First-principles data

Task: estimate the HSE06 result for ordered IrGa₀.₅Al₀.₅ (No. 123).
Answer: density of states within about 0.2 eV of the Fermi energy 0.192 states/eV per atom and average Fermi velocity 5.390 10⁵ m/s

Q: What does r²SCAN give for ordered Hf₀.₂₅Zr₀.₇₅C (No. 221)?
A: The density of states within about 0.2 eV of the Fermi energy is 0.122 states/eV per atom.

Task: estimate the HISS+SOC result for AuBe₂ (No. 227) (lattice fixed to that of Be₂Cu).
Answer: density of states within about 0.2 eV of the Fermi energy 0.092 states/eV per atom

Q: What does LDA give for MAX-phase niobium germanium carbide?
A: The density of states within about 0.2 eV of the Fermi energy is 0.377 states/eV per atom.

Q: What does r²SCAN give for Ni3Sn (P63/mmc) (+1.6% biaxial strain in the (10-10) plane)?
A: The density of states within about 0.2 eV of the Fermi energy is 0.609 states/eV per atom, the E_strain is 6.408 meV/atom and the half-trace of the in-plane stress tensor (compression negative) is 4.916 GPa.

Task: estimate the N12 result for In₂Cu₃Sc₂ (No. 166).
Answer: density of states within about 0.2 eV of the Fermi energy 0.652 states/eV per atom

Task: estimate the HSE12 result for Al₅Nb (No. 8).
Answer: density of states within about 0.2 eV of the Fermi energy 0.275 states/eV per atom

Q: What does vdW-DF3-opt1 give for Nb₄Zr₂C₃ (No. 164)?
A: The density of states within about 0.2 eV of the Fermi energy is 0.819 states/eV per atom.

Q: What does r²SCAN give for CaCu4In (F-43m) (+1.5% uniaxial strain along [001])?
A: The density of states within about 0.2 eV of the Fermi energy is 0.453 states/eV per atom, the E_strain is 1.088 meV/atom and the tension-positive uniaxial stress is 1.448 GPa.

Task: estimate the HSE06+D3(BJ) result for WNbSSe₃ (No. 156) (8 GPa).
Answer: density of states within about 0.2 eV of the Fermi energy 0.326 states/eV per atom

Q: What does AM05 give for BePbSb2 (I-42d) (+2% biaxial strain in the (100) plane)?
A: The density of states within about 0.2 eV of the Fermi energy is 0.149 states/eV per atom, the E_strain is 4.544 meV/atom and the half-trace of the in-plane stress tensor (compression negative) is 1.258 GPa.

Task: estimate the TPSS result for Sn₄N (No. 65).
Answer: density of states within about 0.2 eV of the Fermi energy 0.465 states/eV per atom

Q: What does r²SCAN give for Nb₃Ta₂Ti (No. 123) (lattice fixed to that of TiTa₂Mo₃)?
A: The density of states within about 0.2 eV of the Fermi energy is 1.437 states/eV per atom.

Task: estimate the r²SCAN result for Ni2S (Cmcm) (on the lattice of Ni2Se).
Answer: density of states within about 0.2 eV of the Fermi energy 0.926 states/eV per atom

Q: What does r²SCAN give for Ni3In2Ge (P6/mmm) (-2.4% biaxial strain in the (11-20) plane, other dimensions held)?
A: The density of states within about 0.2 eV of the Fermi energy is 0.513 states/eV per atom, the E_strain is 17.46 meV/atom and the half-trace of the in-plane stress tensor (compression negative) is -7.701 GPa.

Q: What does r2SCAN+rVV10 give for NiLaGe₂ (No. 166)?
A: The density of states within about 0.2 eV of the Fermi energy is 0.328 states/eV per atom, the average Fermi velocity is 5.724 10⁵ m/s, the direction-averaged ωp is 4.013 eV, the ħω_p,ab is 4.063 eV, the Drude ħω_p (c-axis component) is 3.910 eV and the bulk resistivity × MFP, directional mean is 19.39 10⁻¹⁶ Ω m².

Q: What does r2SCAN+SOC give for SnGa₂Rh₂ (No. 164)?
A: The density of states within about 0.2 eV of the Fermi energy is 0.473 states/eV per atom.

Task: estimate the LDA result for Zr₂Si₂TeSe (No. 99).
Answer: density of states within about 0.2 eV of the Fermi energy 0.154 states/eV per atom

Task: estimate the HSE06 result for GaY₃O (No. 221).
Answer: density of states within about 0.2 eV of the Fermi energy 0.493 states/eV per atom, Voigt–Reuss–Hill shear modulus 51.18 GPa, polycrystalline Young's modulus (Hill) 128.9 GPa, single-crystal elastic constant C11 161.3 GPa, single-crystal elastic constant C12 53.42 GPa and single-crystal elastic constant C44 49.41 GPa

Q: What does r²SCAN give for IST (No. 71)?
A: The density of states within about 0.2 eV of the Fermi energy is 0.277 states/eV per atom.

Q: What does r2SCAN+rVV10 give for 1T-molybdenum ditelluride?
A: The density of states within about 0.2 eV of the Fermi energy is 0.356 states/eV per atom, the average Fermi velocity is 3.311 10⁵ m/s and the E − E_2H is 189.8 meV/atom.

Task: estimate the revTPSS result for InAuPd₂ (No. 123).
Answer: density of states within about 0.2 eV of the Fermi energy 0.177 states/eV per atom and average Fermi velocity 6.321 10⁵ m/s

Q: What does SCAN+rVV10 give for Zn3CoN (P4/mmm) (-2% uniaxial strain along [001])?
A: The density of states within about 0.2 eV of the Fermi energy is 0.249 states/eV per atom, the spin polarization near the Fermi level is -6.91 %, the maximum local spin moment is 0.798 Bohr magnetons, the E_strain is 4.198 meV/atom and the tension-positive uniaxial stress is -5.509 GPa.

Task: estimate the HSE06 result for Pt₂YCa (No. 123).
Answer: density of states within about 0.2 eV of the Fermi energy 0.412 states/eV per atom, average Fermi velocity 6.689 10⁵ m/s, Voigt–Reuss–Hill shear modulus 35.98 GPa, polycrystalline Young's modulus (Hill) 93.86 GPa, single-crystal elastic constant C11 130.1 GPa and single-crystal elastic constant C12 60.90 GPa